{"formula": "YTeF", "sg": "P63/mmc", "case": "+2.4% uniaxial strain along [11-20]", "xc": "HSE06", "calculated direct band gap [eV]": 1.746, "total energy per atom referenced to zero strain [meV/atom]": 2.835, "σ_uniaxial (tensile > 0) [GPa]": 1.577}
{"formula": "MoNi2Ga", "sg": "P4/mmm", "xc": "PBEsol", "Debye temperature derived from elastic moduli [K]": 444.5}
{"formula": "Ti2Nb2Cr6CoNi", "sg": "P2/m", "xc": "MACE-MPA-0 (machine-learned potential)", "E_form [eV per atom]": -0.13}
{"formula": "RbCuInF6", "sg": "P312", "xc": "LDA", "max. atomic spin moment m_s [Bohr magnetons]": 0.740}
{"formula": "Al", "sg": "Pa-3", "xc": "WC", "calculated band-gap energy [eV]": 0.00, "measured": "Al (phase not stated): band gap = 0 eV (a metal, no gap)"}
{"formula": "Pd7Ta6", "sg": "R-3m", "xc": "HSE06", "electronic DOS in a window of about ±0.4 eV centered on the Fermi energy [states/eV per atom]": 0.742}
{"formula": "Ni4Ag5", "sg": "I4/mmm", "xc": "r2SCAN", "mean atomic volume [A^3/atom]": 14.3}
{"formula": "GaFe6Ge", "sg": "P-6m2", "case": "under biaxial strain of -1% in the (0001) plane", "xc": "PBEsol", "electronic DOS in a window of about ±0.2 eV centered on the Fermi energy [states/eV per atom]": 0.709, "spin polarization P close to the Fermi level [%]": -8.24, "max. atomic spin moment m_s [Bohr magnetons]": 2.095, "total energy per atom referenced to zero strain [meV/atom]": 3.084, "mean biaxial stress (tension positive) [GPa]": -4.052}
{"formula": "Zn4SnTe5", "sg": "R-3m", "xc": "PET-OMAD-S (machine-learned potential)", "E_form [eV per atom]": -0.19}
{"formula": "SnAg4Sc5", "sg": "P4/mmm", "xc": "LDA", "mean atomic volume [A^3/atom]": 19.2}
{"formula": "PdMnZr4P2", "sg": "Pm", "xc": "r2SCAN", "net magnetic moment μ [μB/atom]": 0.25}
{"formula": "TiMnF6", "sg": "P-1", "case": "under biaxial strain of -2% in the (010) plane", "xc": "PBEsol", "max. atomic spin moment m_s [Bohr magnetons]": 4.260, "total energy per atom referenced to zero strain [meV/atom]": 1.591, "mean biaxial stress (tension positive) [GPa]": -0.930}
{"formula": "PdFeSe4", "sg": "P-1", "xc": "HSE06", "remark": "doubtful: it includes the strain energy of another functional's geometry", "relative energy E_rel (reference: P21/c ordering) [meV/atom]": -9.221}
{"formula": "InMo4Ti", "sg": "F-43m", "case": "same cell size and shape as TiFe4In", "xc": "PBEsol", "electronic DOS in a window of about ±0.2 eV centered on the Fermi energy [states/eV per atom]": 0.653, "Voigt–Reuss–Hill shear modulus [GPa]": 151.0, "Hill Young's modulus E_H [GPa]": 413.6, "c11 [GPa]": 695.0, "c12 [GPa]": 445.7, "c44 [GPa]": 171.6}
{"formula": "CrNb5", "sg": "Cmmm", "xc": "RPA@r²SCAN", "E_form [eV per atom]": 0.05}
{"formula": "Pb5GeO8", "sg": "P-1", "case": "+2% biaxial strain in the (001) plane", "xc": "rev-vdW-DF2", "CBM effective mass [m0]": 1.51}
{"formula": "Cu2VGe", "sg": "I4/mmm", "case": "+1% strain applied along the [110] axis", "xc": "PBEsol", "electronic DOS in a window of about ±0.2 eV centered on the Fermi energy [states/eV per atom]": 0.839, "mean Fermi velocity ⟨v_F⟩ [10⁵ m/s]": 3.300, "total energy per atom referenced to zero strain [meV/atom]": 0.884, "σ_uniaxial (tensile > 0) [GPa]": 2.391}
{"formula": "Al6Te2Se3S", "sg": "P3m1", "xc": "rev-vdW-DF2", "mean atomic volume [A^3/atom]": 26.5}
{"formula": "tetragonal ZrO2", "case": "+0.75% shear, axes [001] and [110]", "xc": "PBEsol", "remark": "doubtful", "directionally averaged hole effective mass (harmonic mean) [m0]": 1.554}
{"formula": "ZrS2", "sg": "Pca2_1", "xc": "r²SCAN0", "calculated direct band gap [eV]": 2.908}
{"formula": "Ga2MgSe2S2", "sg": "C2", "xc": "MS2", "remark": "doubtful", "directionally averaged hole effective mass (harmonic mean) [m0]": 0.605}
{"formula": "Bi6OsO12", "sg": "R-3", "case": "at p = 12 GPa", "xc": "r2SCAN", "mean atomic volume [A^3/atom]": 13.8}
{"formula": "Ti2InYO7", "sg": "Imma", "xc": "HSE06", "mean atomic volume [A^3/atom]": 11.4}
{"formula": "InLaSeTe", "sg": "R3m", "xc": "HSE06", "c33 [GPa]": 39.68, "c44 [GPa]": 17.78, "ν_H": 0.252, "aggregate compressional wave velocity V_P [km s⁻¹]": 3.002, "polycrystalline transverse sound velocity [km s⁻¹]": 1.728, "Debye temperature derived from elastic moduli [K]": 174.9}
{"formula": "Zn2BeSeTe2", "sg": "P3m1", "xc": "PBEsol", "directionally averaged hole effective mass (harmonic mean) [m0]": 0.237, "Voigt–Reuss–Hill shear modulus [GPa]": 29.44, "Hill Young's modulus E_H [GPa]": 75.47, "c11 [GPa]": 100.8, "c12 [GPa]": 36.47}
{"formula": "GaZn3Sr4", "sg": "Pmm2", "xc": "PBEsol", "remark": "without LO-TO splitting", "maximum zone-center phonon frequency (no LO-TO splitting) [cm-1]": 188}
{"formula": "BeSe", "sg": "P6_3/mmc", "case": "at p = 4 GPa", "xc": "HISS", "CBM effective mass [m0]": 0.37}
{"formula": "CdAlBr5", "sg": "Immm", "xc": "TM", "E_form [eV per atom]": -0.96}
{"formula": "PbSnC2", "sg": "P3m1", "xc": "r2SCAN", "calculated band-gap energy [eV]": 0.00}
{"formula": "LiTi", "sg": "P4/nmm", "xc": "PBEsol+DMFT", "highest long-lived on-site d-electron moment in the paramagnetic (PM) phase [Bohr magnetons]": 0.115, "largest instantaneous d-shell magnetic moment [Bohr magnetons]": 1.691, "quasi-particle mass in units of the bare band mass": 1.133}
{"formula": "CsCuBr3", "sg": "P63/mmc", "xc": "HSE06", "net magnetic moment μ [μB/atom]": 0.20}
{"formula": "Pd2Nb", "sg": "Immm", "case": "at p = 6 GPa", "xc": "r²SCAN-L", "electronic DOS in a window of about ±0.2 eV centered on the Fermi energy [states/eV per atom]": 0.603, "mean Fermi velocity ⟨v_F⟩ [10⁵ m/s]": 5.599}